We ran DFT (PBEsol) on Sc substituting for Pt (4-fold site) in Pt2Si (P31m) (1 in 18) and found that its D(E) averaged from about 0.4 eV below to about 0.4 eV above EF is 0.251 states/eV per atom.
When a Hf_Sr center in RhRuSrP2 (I-4m2, tetragonal) (1 in 5) is calculated with r2SCAN+SOC (remark: doubtful: the cell's symmetry or starting geometry may have kept it from a lower structure), the D(E) averaged from about 0.4 eV below to about 0.4 eV above EF is 0.452 states/eV per atom.
We ran DFT (PBEsol) on Ag4Zn (C2/m) and found that its D(E) averaged from about 0.4 eV below to about 0.4 eV above EF is 0.271 states/eV per atom.
We ran MGGAC on V (Im-3m, cubic) and found that its D(E) averaged from about 0.4 eV below to about 0.4 eV above EF is 1.583 states/eV per atom.
We ran DFT (r2SCAN) on a Sn_Ti center in GaTiF6 (R-3, rhombohedral) (1 in 4) and found that its D(E) averaged from about 0.4 eV below to about 0.4 eV above EF is 0.136 states/eV per atom, its spin polarisation of the electronic states near the Fermi level is 99.94 %, its net spin magnetisation per cell is 2 μ_B and its largest local magnetic moment (spin contribution) is 0.531 μ_B.
We ran SCAN+rVV10 on Au5Fe (C2/m, monoclinic) and found that its D(E) averaged from about 0.4 eV below to about 0.4 eV above EF is 0.475 states/eV per atom, its spin polarisation of the electronic states near the Fermi level is -41.79 % and its largest local magnetic moment (spin contribution) is 3.292 μ_B.
When a K_Ba center in IrBaF6 (R-3m, rhombohedral) (1 in 8) is calculated with DFT (r2SCAN) (remark: doubtful: the run may have ended in a false, metastable or unconverged electronic or spin state), the D(E) averaged from about 0.4 eV below to about 0.4 eV above EF is 0.384 states/eV per atom and the spin polarisation of the electronic states near the Fermi level is -77.00 %.
We ran OFR2 on Sc10SnSiSe8 (P4/m) and found that its D(E) averaged from about 0.4 eV below to about 0.4 eV above EF is 0.507 states/eV per atom.
We ran rev-vdW-DF2 on a neutral V_Sr center (next to 3 Pd) in AuPd5Sr8 (I-4, tetragonal) (28-atom cell) and found that its D(E) averaged from about 0.4 eV below to about 0.4 eV above EF is 0.438 states/eV per atom.
We ran DFT (r2SCAN) on Ni6PdCo2 (C2/m, monoclinic) and found that its D(E) averaged from about 0.4 eV below to about 0.4 eV above EF is 1.034 states/eV per atom, its spin polarisation of the electronic states near the Fermi level is -72.99 % and its largest local magnetic moment (spin contribution) is 2.032 μ_B.
When a neutral N_i center in Mo2WTaN4 (C2, monoclinic) (24-atom cell) is calculated with r2SCAN+SOC, the D(E) averaged from about 0.4 eV below to about 0.4 eV above EF is 0.378 states/eV per atom.
We ran DFT (r2SCAN) on ZrSiP2 (P1, triclinic) and found that its D(E) averaged from about 0.4 eV below to about 0.4 eV above EF is 0.075 states/eV per atom.
We ran hybrid DFT (HSE06) on Pt3Sr (R-3m, rhombohedral) and found that its D(E) averaged from about 0.4 eV below to about 0.4 eV above EF is 0.446 states/eV per atom.
We ran DFT (PBEsol) on UAgCu4 (F-43m) (remark: not the ground state) and found that its D(E) averaged from about 0.4 eV below to about 0.4 eV above EF is 1.496 states/eV per atom, its spin polarisation of the electronic states near the Fermi level is 71.09 % and its largest local magnetic moment (spin contribution) is 1.444 μ_B.
We ran DFT (PBEsol) on PtPdS4 (Fdd2, orthorhombic) and found that its D(E) averaged from about 0.4 eV below to about 0.4 eV above EF is 0.525 states/eV per atom.
When a Bi_Zr center (8-fold site) in D88 Zr5Si3 (5% Bi) is calculated with DFT (r2SCAN), the D(E) averaged from about 0.4 eV below to about 0.4 eV above EF is 0.528 states/eV per atom.
We ran r2SCAN+SOC on a neutral Cu_i center in Ga4InCu3Y2 (P-4m2, tetragonal) (30-atom cell) and found that its D(E) averaged from about 0.4 eV below to about 0.4 eV above EF is 0.310 states/eV per atom.
When a neutral V_Co center (6-fold site) in Co3Hf2Si4 (P21/c, monoclinic) (36-atom cell) is calculated with DFT (PBEsol), the D(E) averaged from about 0.4 eV below to about 0.4 eV above EF is 0.495 states/eV per atom.
When PtMn2Ti (P4/mmm, tetragonal) is calculated with DFT (PBEsol), the D(E) averaged from about 0.4 eV below to about 0.4 eV above EF is 1.187 states/eV per atom and the largest local magnetic moment (spin contribution) is 2.358 μ_B.
We ran HSEsol on a Cd_Al center (site 5 of 5) in Al5Ag3 (P4mm, tetragonal) (1 in 20) and found that its D(E) averaged from about 0.4 eV below to about 0.4 eV above EF is 0.235 states/eV per atom.
When a Si_Ti center in Au2Ti (I4/mmm, tetragonal) (1 in 9) is calculated with DFT (PBEsol), the D(E) averaged from about 0.4 eV below to about 0.4 eV above EF is 0.663 states/eV per atom, the spin polarisation of the electronic states near the Fermi level is 15.08 %, the net spin magnetisation per cell is 2.007 μ_B and the largest local magnetic moment (spin contribution) is 0.245 μ_B.
When a neutral V_Si center in WTaSi (Pnma, orthorhombic) (24-atom cell) is calculated with DFT (PBEsol), the D(E) averaged from about 0.4 eV below to about 0.4 eV above EF is 0.560 states/eV per atom.
When a neutral V_Si center in ordered PtNiGe0.5Si0.5 (P4mm, tetragonal) (24-atom cell) is calculated with DFT (r2SCAN), the D(E) averaged from about 0.4 eV below to about 0.4 eV above EF is 0.440 states/eV per atom.
When a Sn_Al center in AlCuNiCo (F-43m, cubic) (1 in 8) is calculated with SCAN, the D(E) averaged from about 0.4 eV below to about 0.4 eV above EF is 0.722 states/eV per atom.
When a neutral Cu vacancy (14-fold site) in CoNi3Cu2Al6 (Amm2) (24-atom cell) is calculated with DFT (PBEsol), the D(E) averaged from about 0.4 eV below to about 0.4 eV above EF is 0.426 states/eV per atom.
When Hf substituting for V in A15 V3Pt (Pm-3n) (8.33% Hf) is calculated with DFT (PBEsol), the D(E) averaged from about 0.4 eV below to about 0.4 eV above EF is 1.155 states/eV per atom.
We ran r2SCAN+SOC on a Ni_Zn center (site 3 of 5) in InZn7Ca2 (P-4m2, tetragonal) (3.57% Ni) and found that its D(E) averaged from about 0.4 eV below to about 0.4 eV above EF is 0.450 states/eV per atom.
We ran vdW-DF-C09 on Co2ScYMg3 (C2/m, monoclinic) and found that its D(E) averaged from about 0.4 eV below to about 0.4 eV above EF is 0.848 states/eV per atom.
When Mo6Zr2S15Cl (P1, triclinic) is calculated with HSEsol, the D(E) averaged from about 0.4 eV below to about 0.4 eV above EF is 0.149 states/eV per atom.
When a Ni_Co center in CoIrLa6 (R-3, rhombohedral) (1 in 4) is calculated with DFT (r2SCAN), the D(E) averaged from about 0.4 eV below to about 0.4 eV above EF is 1.115 states/eV per atom.
When a neutral Pd_Cu center (next to 3 Cu and 9 Pd) in InCu4Pd7 (P-1, triclinic) (24-atom cell) is calculated with HSEsol (remark: doubtful: the average over energy may be far from the value at the Fermi level itself, and can even change the other way), the D(E) averaged from about 0.4 eV below to about 0.4 eV above EF is 0.326 states/eV per atom.
We ran hybrid DFT (HSE06) on Hf4FeSi (P4/mcc) and found that its D(E) averaged from about 0.4 eV below to about 0.4 eV above EF is 0.673 states/eV per atom.